Simulation summary

Compound & Symmetry & System & measured & Theory & Calculated band gap Eg [eV] \\
\hline
Al2CoY & - & thin film exposing the (001) face, ~14 Å thick, outermost Al replaced by Si & - & HISS & 0.00 \\
CsRb2Cr3Se6 & Cm & - & - & PBEsol+U+SOC & 0.75 \\
MgSc4Zr & P4/mmm & (101) surface, 12.4 Å film & - & HSE06 hybrid DFT & 0.00 \\
GaPtV & #107 & (110) face, t_film = 5.9 Å & - & HSEsol & 0.00 \\
CoWZrSi2 & #119 & - & - & HSE06 hybrid DFT & 0.00 \\
Y8C2Bi3Sb & #38 & - & - & HSEsol+SOC & 0.00 \\
Y5GeTe4 & #87 & (001) face, t_film = 9.0 Å & - & r2SCAN+rVV10 & 0.00 \\
CdI2 & R-3m & sheet, 4 layers & bulk CdI2 (phase not stated): band gap = 3.48 eV & HSE06+D3 & 3.37 \\
In2AlN3 & P-3m1 & (10-10) surface, 5.4 Å film & - & r2SCAN meta-GGA & 0.00 \\
SrPdIn & P-62m & - & - & HISS & 0.00 \\
GaCo4Y4 & #12 & (010) face, t_film = 6.0 Å & - & HISS & 0.00 \\
Ag4Au & #166 & (10-11) face, t_film = 7.4 Å & - & HSE06 hybrid DFT & 0.00 \\
Fe4Mn & #166 & (0001) face, t_film = 12.1 Å & - & WC & 0.00 \\
Ni6Pt3CuCo4 & #1 & - & - & DFT (PBEsol) & 0.00 \\
PdCo3Fe4 & #139 & - & - & HSE06 hybrid DFT & 0.00 \\
Ni8IrTa2 & #12 & - & - & HSE06 hybrid DFT & 0.00 \\